Calculated properties

| Crystal | Space group | System | Theory | Remark | Result |
|---|---|---|---|---|---|
| the gas-phase ligand exchange Pt(CH3)Cl(CO)2 + Al(CH3)3 → Pt(CH3)2(CO)2 + Al(CH3)2Cl | - | - | ωB97X-D3(BJ) | - | reaction entropy at 298 K and 1 bar 3.0 J/(mol K); zero-point contribution to the reaction enthalpy 4.4 kJ/mol |
| hydroxylated α-Al2O3(0001) (15.3 bridging OH/nm²) | - | band of the bend of OH bonded to two Al (mixed with the rock of CH3 bonded to Si; the lower in wavenumber of 2 such; 3 modes per cell) at the reacting site before the step O-SiMe3* + ZnEt2 → O-ZnEt* + SiMe3Et (earlier: SiMe3(NMe2) binds at O-H and loses NMe2 as HNMe2), 1.4 nm² cell | rev-vdW-DF2 | such values missed their lab check in r2SCAN+rVV10 | harmonic wavenumber (intensity-weighted mean) 810 cm-1 |
| amorphous In-Ga oxide (In:Ga = 1:2) | - | O atom (bonded to 1 In and 2 Ga; 1.64 Å from the defect) at interstitial H (charge +1; as a hydroxyl; nearest metals Ga at 2.2 Å, Ga at 2.4 Å, Ga at 2.5 Å, In at 2.9 Å and Ga at 3.3 Å) | r2SCAN | such values missed their lab check; a learned potential made the glass; the sign means little, as η is near 1 | quadrupole coupling C_Q of ¹⁷O 3.59 MHz; field-gradient asymmetry η 0.95 |
| gaseous CoH(GeH3)Cp(CO) | - | - | ωB97X-D3(BJ) | - | dipole moment 2.86 D |
| fluorinated m-ZrO2(-111) with 18.0 F/nm² | - | reaction Zr(HCOO)3* + F* + HCOOH(g) → Zr(HCOO)4* + HF(g) at a top Zr atom (originally bonded to 6 F; already out on the surface, 6.4 Å from its lattice site), in a rebuilt form of the surface, 1.33 nm² cell | HSE06-D3(BJ)//r2SCAN+rVV10 | not checked against measurements; includes a rearrangement of the surface; the last uptake includes an O atom's return to its site; the surface has many rebuilt forms, and lower ones may exist; the surface is metastable, as it has a lower form | reaction energy of the ligand's uptake -0.26 eV |
| HfO2(001) (monoclinic, clean surface) | - | O atom (bonded to C and Si, and to 2 Hf of the surface) of intact adsorbed Si(OEt)4, coverage 0.95 per nm² | r2SCAN+rVV10 | the surface is metastable, as it has a lower form; partly dissociated, with a bond stretched by over 18%; at best metastable, as a reacted form is lower | bond length O-C 1.47 Å; bond length O-Si 1.95 Å; shortest bond length O-Hf (to the surface) 2.32 Å; longest bond length O-Hf (to the surface) 2.39 Å; height above the adsorbate-free surface's top heavy atom 0.6 Å |
| a-SiO2 with 4.1 OH/nm² | - | reaction O-H* + SiH(NMe2)3 → O-SiH(NMe2)2* + HNMe2 (first ligand exchange), 1.45 nm² cell | ωB97M-V//r2SCAN+rVV10 | r2SCAN+rVV10 missed its lab check on barriers; a higher saddle may lie on the way; a lower path may exist; one patch of a glass that a learned potential made; the saddle covers only a later part of the step; the saddle covers only part of the step | reverse barrier (from the adsorbed products) 0.61 eV |
| α-AlF3(01-12) at its fivefold site | - | reaction Al(CF3COO)* + F* + CF3COOH(g) → Al(CF3COO)2* + HF(g) at a top Al atom (originally bonded to 5 F), 1.92 nm² cell | HSE06-D3(BJ)//r2SCAN+rVV10 | not checked against measurements; a state may be metastable | reaction energy of the ligand's uptake 0.52 eV |
| gas-phase protolysis MoCp2Cl2 + HI → MoCp2ClI + HCl | - | - | transition-state theory with Eckart tunneling on PW6B95-D3(BJ)//ωB97X-D3(BJ) | the same calculation in ωB97M-V missed its lab check on rates; spin-contaminated | log10 of the rate constant in cm³ molecule⁻¹ s⁻¹ (100 °C, high-pressure limit) -23.5; log10 of the rate constant in cm³ molecule⁻¹ s⁻¹ (200 °C, high-pressure limit) -21.4; log10 of the rate constant in cm³ molecule⁻¹ s⁻¹ (300 °C, high-pressure limit) -20.1; log10 of the rate constant in cm³ molecule⁻¹ s⁻¹ (400 °C, high-pressure limit) -19.2 |
| Ga1 N1 | - | interstitial gold atom (Au_{i}), charge 0, spin 1/2, about C1 symmetry, nucleus: N with 3 Ga at 1.92 to 1.95 Å and 1 Au at 2.04 Å, 2.7 Å from the atom with the most spin | HSE06 | - | net p spin on the atom (in its PAW sphere) 0.080 electrons |
| an adlayer of atomic Si on Al/Cu-terminated θ-CuAl2(101) | - | 1.41 nm² cell | rev-vdW-DF2 | not checked against measurements; lies above a mixture of thinner and denser layers in rev-vdW-DF2 | mean formation energy per adsorbate (10.7 per nm², against SiH4(g) and H2(g)) -0.05 eV |
| hexagonal La2O3 | - | strontium–fluorine complex (SrLa–FO), charge +1, spin 1/2, on the O site with 6 La at a mean 2.73 Å, about C1 symmetry, nucleus: F with 5 La at 2.79 to 2.83 Å, 1 Sr at 2.82 Å and 6 O at 3.05 to 3.18 Å, part of the defect, 3.98 Å from the atom with the most spin | r2SCAN on HSE06 geometries | a lower, rearranged state exists; in a test radical the isotropic part was over 25% off the all-electron value | isotropic ¹⁹F hyperfine coupling a -0.57 MHz; axial ¹⁹F hyperfine coupling b (A∥ = a + 2b) 0.67 MHz |
| a-In–Ga–Zn–O with cation ratio In:Ga:Zn = 1:3:6 | - | O atom (bonded to 2 Ga and 1 Zn; 3.76 Å from the defect) at interstitial H (charge -1; as a hydroxyl; nearest metals Zn at 2.4 Å, In at 2.6 Å, Ga at 2.6 Å, Ga at 2.6 Å and Zn at 2.7 Å) | r2SCAN | such values missed their lab check; a learned potential made the glass; metals trap two of the electrons, and in HSE06 such forms are almost never as stable as charge +1 | quadrupole coupling C_Q of ¹⁷O 4.13 MHz; field-gradient asymmetry η 0.80 |
| AP-stacked CdI2-type CaCl2 bilayer in the AbC AcB registry | - | sites lettered from the bottom, anions in capitals | rev-vdW-DF2 with spin-orbit coupling | not checked against measurements | calculated band gap 5.44 eV |
| Al1 N1 | - | zirconium–zinc complex (ZrAl–ZnAl), in its lowest form at each charge | r2SCAN | not checked against measurements | relaxation volume (charge +1, Fermi level at the valence band top) 11.9 Å³; relaxation volume (charge +1, Fermi level at the conduction band bottom) 18.6 Å³; slope of the formation energy with tensile biaxial strain in the (001) plane (charge +1, Fermi level at the valence band top) -249 meV/%; slope of the formation energy with tensile strain under uniaxial stress along [100] (charge +1, Fermi level at the valence band top, minimum over orientations) -90 meV/%; slope of the formation energy with tensile strain under uniaxial stress along [100] (charge +1, Fermi level at the valence band top, maximum over orientations) -88 meV/% |
| Ag | Fm-3m | Ti substituting for Ag at the (111) coherent twin boundary | RPBE on r2SCAN geometries | not checked against measurements | segregation energy (on the site nearest the fault plane, negative if bound) 0.030 eV; segregation energy (on the lowest site near the fault, negative if bound) 0.003 eV |
| adsorbed Br atom on the Si-terminated tetragonal WSi2(112) surface precovered with 14.5 Si atoms/nm² | - | 1.24 nm² cell | rev-vdW-DF2 | this method missed its lab check on clean surfaces; the search may have missed a lower arrangement of the layer | adsorption energy (negative if bound) -3.29 eV; change in adsorption energy from the clean surface (positive if weaker) 0.00 eV |
| amorphous Ga-Zn-O with Ga:Zn = 2:1 | - | O atom (of a hydroxyl; neighbours Ga at 1.84 Å (which has 4 O), Ga at 1.92 Å (5 O); H at 0.993 Å; 0.99 Å from the defect) at interstitial H (charge +1; as a hydroxyl; nearest metals Ga at 2.3 Å, Ga at 2.4 Å, Ga at 2.6 Å, Ga at 3.3 Å and Ga at 3.3 Å) | r2SCAN | such values missed their lab check; a learned potential made the glass | quadrupole coupling C_Q of ¹⁷O 7.75 MHz; field-gradient asymmetry η 0.42 |
| initially clean Cu(111) with 9.1 H atoms added per nm² | - | recoil ejection of CuH from the surface, kick along the outward normal to the group CuH as a whole with ligands that it shared with its neighbours, which has 9 Cu-Cu, 1 Cu-H and 2 H-Cu bonds to the surface and whose Cu lies 0.93 Å below the highest atom, 0.66 nm² cell at 0 K | r2SCAN molecular dynamics | not checked against measurements | outward kinetic energy left to the Cu once it has escaped (estimated after a recoil of 5.359 eV) 0.03 eV; outward kinetic energy left to the CuH once it has escaped (estimated after a recoil of 5.725 eV) 0.69 eV; outward kinetic energy left to the CuH once it has escaped (estimated after a recoil of 7.313 eV) 1.97 eV |
| Si3N4(0001) (β phase, NH2: 6.0 nm⁻², NH: 6.0 nm⁻²) | - | N atom (in C6H18N3Zr; bonded to 2 C and Zr; one of 2 alike) of the adsorbed product of the step N-Zr(NEtMe)3* + NH3 → N-Zr(NH2)(NEtMe)2* + HNEtMe (earlier: Zr(NEtMe)4 binds at N-H and loses NEtMe as HNEtMe), coverage 0.67 per nm² | HSE06 ΔSCF on r2SCAN+rVV10 geometries | not checked against measurements; the product may have lower forms | core-level N 1s binding-energy shift (relative to N bonded to 2 C and Zr in gaseous Zr(NEtMe)4) -1.61 eV |
| an As vacancy near the interface of pseudomorphic In0.5Al0.5As on In0.5Ga0.5As(001) | - | 2.2 Å into the In0.5Al0.5As from interface 1, at a site bonded to 2 Al + 2 In, Fermi level at the VBM of In0.5Ga0.5As, against grey As | r2SCAN | one site in one model; the defect moves or rebonds away from this site; not converged with the cell's size; not checked against measurements | formation energy (charge -3) 5.71 eV |
| TiN(111), with a full layer of O in the places of the next N | - | one impact of a neutral 25 eV Ar atom, incident along the normal, on a line that passes 0.46 Å from O 0.9 Å above the top and 1.34 Å from Ti at the top, slab at 0 K, at the moment of the greatest force on the projectile | r2SCAN molecular dynamics | one trajectory, not a mean | force on the projectile 23.4 eV/Å; distance from the projectile to the nearest O atom 1.60 Å; depth of the projectile (below the host's highest atom, negative above it) -2.00 Å; kinetic energy of the projectile 9.60 eV |
| gas-phase formation of Rh(CH2CHCH2)2(SiCl3) and SiCl3CH2CHCH2 from Rh(CH2CHCH2)3 and Si2Cl6 by silylation | - | - | PW6B95-D3(BJ)//ωB97X-D3(BJ) | not checked against measurements | reaction enthalpy at 298 K -107.1 kJ/mol |
| In1 P1 | F-43m | In-site Cu at the In core of the 90° Lomer dislocation, Burgers vector 1/2⟨110⟩, line along ⟨110⟩, glide plane (001), core structure: 5/7 ring, one defect per 16.7 Å of line | r2SCAN | the crystal between the cell's cores is strongly sheared | distance from Cu to its nearest atom (in the bulk, charge -2) 2.31 Å; Löwdin charge of Cu (in the bulk, charge -2) 0.76 e |